Calculated properties

Compound  System  Method  Remark  Percolation threshold energy for long-range hopping above the most stable site, charge state +1 [eV]
H interstitial defect in amorphous InGaZnO₄, cooling rate = 270 K/ps  N = 168 atoms, sample 5  HISS  a learned potential made the glass; the activation energy is too high, to judge by measurements; the highest saddle's energy is only estimated  1.23